First-principles data

compound & symmetry & functional & remark & formation energy per atom [eV atom⁻¹] \\
\hline
BiClS2Sr & C2/m & AM05 & - & -1.27 \\
Y4GaSi3 & Cm & r2SCAN+rVV10 & doubtful: it includes the strain energy of another functional's geometry & -0.92 \\